Computed values

IrVO4 (space group P-421m, tetragonal) by r2SCAN -> average volume per atom 10.2 Å^3/atom
LaScOS2 (space group P21/m, monoclinic) by r²SCAN+rVV10 -> average volume per atom 20.6 Å^3/atom
ZrGeF6 (space group R3, rhombohedral) by r2SCAN -> average volume per atom 16.9 Å^3/atom
CsFeTe2 (space group I-4m2, tetragonal) by r2SCAN -> average volume per atom 36.1 Å^3/atom